TiNBr on GaS by HSE06 with r²SCAN's spin-orbit shift → theoretical band gap of GaS 3.30 eV, theoretical band gap of TiNBr 1.60 eV
2D heterostructure bismuth tellurochloride/HfSeS by HSE06 with r²SCAN's spin-orbit shift → theoretical band gap of HfSeS 1.41 eV, theoretical band gap of BiTeCl 1.54 eV
2D heterostructure hafnium disulfide/zirconium diselenide by HSE06 with r²SCAN's spin-orbit shift → theoretical band gap of ZrSe2 1.08 eV, theoretical band gap of HfS2 2.01 eV
2D heterostructure ZnPS3/In2Se3-oct by HSE06 with r²SCAN's spin-orbit shift → theoretical band gap of In2Se3-oct 1.50 eV, theoretical band gap of ZnPS3 3.43 eV
2D heterostructure zirconium disulfide/HfSeS by HSE06 with r²SCAN's spin-orbit shift → theoretical band gap of HfSeS 1.41 eV, theoretical band gap of ZrS2 1.98 eV
In2Se3-oct on WSSe by HSE06 with r²SCAN's spin-orbit shift (remark: unreliable, as it has next to no gap) → theoretical band gap of WSSe 1.90 eV, theoretical band gap of In2Se3-oct 1.50 eV
2D heterostructure molybdenum diselenide/PtSSe by HSE06 with r²SCAN's spin-orbit shift → theoretical band gap of PtSSe 2.11 eV, theoretical band gap of MoSe2 1.79 eV
PtTeS on PdS2 by HSE06 with r²SCAN's spin-orbit shift → theoretical band gap of PdS2 2.21 eV, theoretical band gap of PtTeS 1.23 eV